Calculated properties

Task: estimate the transition-state theory on r2SCAN+rVV10 result for a single Ir atom adsorbed at an A-type, square-microfaceted step of Cu(111) (remark: this method missed its lab check on barriers; the adatom is metastable, as it's lower once it enters or rearranges the surface; the prefactor is assumed, and may be tenfold off; only a scale, as the barrier is under 3 kT).
Answer: per-path rate constant for interlayer exchange down the step at 25 °C 1.1e+12 s⁻¹, per-path rate constant for interlayer exchange down the step at 100 °C 1.2e+12 s⁻¹, per-path rate constant for interlayer exchange down the step at 250 °C 1.4e+12 s⁻¹ and per-path rate constant for interlayer exchange down the step at 400 °C 1.5e+12 s⁻¹

Q: What does transition-state theory on PBEsol give for Ir/Rh(111) (single adatom, B step, triangular microfacet) (remark: the same calculation in r2SCAN+rVV10 missed its lab check on barriers; the adatom is metastable, as it's lower once it enters or rearranges the surface; the prefactor is assumed, and may be tenfold off)?
A: The per-path rate constant for interlayer exchange down the step at 25 °C is 7.1e+10 s⁻¹.

Task: estimate the transition-state theory on PBEsol with r2SCAN+rVV10's prefactor result for a single Mo adatom at an W-substituted close-packed step of Mo(110), with every second edge atom replaced by W (remark: the same calculation in r2SCAN+rVV10 missed its lab check on barriers; the added element's arrangement is assumed; the prefactor is assumed, and may be tenfold off).
Answer: per-path rate constant for interlayer exchange down the step at 25 °C 1.0 s⁻¹, per-path rate constant for interlayer exchange down the step at 100 °C 300 s⁻¹, per-path rate constant for interlayer exchange down the step at 250 °C 200000 s⁻¹ and per-path rate constant for interlayer exchange down the step at 400 °C 7.2e+06 s⁻¹

Q: What does transition-state theory on r2SCAN+rVV10 give for a single Ir adatom at an A-type step on Ir(111) with Cu in every other edge site (remark: this method missed its lab check on barriers; the added element's arrangement is assumed; the prefactor is assumed, and may be tenfold off)?
A: The per-path rate constant for interlayer exchange down the step at 25 °C is 9.8e+06 s⁻¹, the per-path rate constant for interlayer exchange down the step at 100 °C is 1.2e+08 s⁻¹, the per-path rate constant for interlayer exchange down the step at 250 °C is 2.2e+09 s⁻¹ and the per-path rate constant for interlayer exchange down the step at 400 °C is 1.1e+10 s⁻¹.

Q: What does transition-state theory on RPBE with PBEsol's prefactor give for a single Al atom adsorbed at an A-type, square-microfaceted step of Ru(0001) (remark: the same calculation in r2SCAN+rVV10 missed its lab check on barriers; the prefactor is assumed, and may be tenfold off)?
A: The per-path rate constant for interlayer exchange down the step at 25 °C is 71000 s⁻¹, the per-path rate constant for interlayer exchange down the step at 100 °C is 2.5e+06 s⁻¹, the per-path rate constant for interlayer exchange down the step at 250 °C is 1.5e+08 s⁻¹ and the per-path rate constant for interlayer exchange down the step at 400 °C is 1.4e+09 s⁻¹.

Task: estimate the transition-state theory on RPBE with r2SCAN+rVV10's prefactor result for a single Al adatom at a B-type step on Al(111) with 50% Si in the edge row, at every other site (remark: the same calculation in r2SCAN+rVV10 missed its lab check on barriers; a lower route may have been missed; the added element's arrangement is assumed; the prefactor is assumed, and may be tenfold off; only a scale, as the barrier is under 3 kT).
Answer: per-path rate constant for interlayer exchange down the step at 25 °C 2.5e+11 s⁻¹, per-path rate constant for interlayer exchange down the step at 100 °C 4.3e+11 s⁻¹, per-path rate constant for interlayer exchange down the step at 250 °C 8.3e+11 s⁻¹ and per-path rate constant for interlayer exchange down the step at 400 °C 1.2e+12 s⁻¹